{"formula": "alpha-tin monoxide", "sg": "No. 129", "case": "As substitutional on O (As_{O}), chemical potentials referenced to the elemental phases", "xc": "rev-vdW-DF2 with HSE06 band edges", "remark": "an unsure finite-size correction; not converged with the cell's size; not checked against measurements", "defect formation energy E^f for a mid-gap Fermi level [eV]": 5.43, "equilibrium charge state for a mid-gap Fermi level [e]": -1}
{"formula": "t-hafnium oxide", "case": "Li interstitial defect (Li_{i}), chemical potentials referenced to the elemental phases", "xc": "r²SCAN with HSE06 band edges", "remark": "a lower state may be missing; not checked against measurements", "defect formation energy E^f for a mid-gap Fermi level [eV]": -0.51, "equilibrium charge state for a mid-gap Fermi level [e]": 1}
{"formula": "rhombohedral barium titanate", "case": "As interstitial defect (As_{i}), chemical potentials referenced to the elemental phases", "xc": "HSE06", "remark": "a lower state may be missing; not checked against measurements", "defect formation energy E^f for a mid-gap Fermi level [eV]": 4.11, "equilibrium charge state for a mid-gap Fermi level [e]": 3, "E_f(q = +3, EF = E_VBM) [eV]": -2.32, "E_f(q = +1, EF = E_VBM) [eV]": 4.15, "E_f(q = -1, EF = E_VBM) [eV]": 10.90}
{"formula": "CuAu-ordered GaAlAs2", "sg": "P-4m2", "case": "Ag on Ga's site, an ordered alloy, with the pure elements as reservoirs", "xc": "rev-vdW-DF2 with HSE06 band edges", "remark": "not checked against measurements", "defect formation energy E^f for a mid-gap Fermi level [eV]": 2.16, "equilibrium charge state for a mid-gap Fermi level [e]": -1}